Simulation summary

formula, system, theory, remark, q for all E_F within the Si band gap [e]
intact Si–Si bond close to the Si4O5N2/Si(001) interface, "1.0 Å into the Si from interface 1, at a site bonded to 1 O + 3 Si", TASK, one site in one model; shallow levels aren't counted, 0.00
Si dangling bond (backed by two O and one Si) with added NH2 near the interface of SiO2 on Si(110), "z = 1.4 Å into amorphous SiO2, with z = 0 at interface 1", HISS, one site in one model; shallow levels aren't counted; a lower structure may be missing, 0.00
O-vacancy center plus extra F in the near-interface region of the HfO2/Si(001) structure, "0.3 Å into the amorphous HfO2 from interface 1, the upper (001) face of Si against HfO2", r2SCAN, one site in one model; shallow levels aren't counted, 1